* K2ClBr (space group P4/mmm), (110) surface, 6.6 Å film: DFT-PBE E_surf 0.10 J m⁻²
* nickel monoaluminide (space group R-3m, no. 166), (10-10)-oriented surface, 4.7 Å thick: EAM (force field) E_surf 1.79 J m⁻²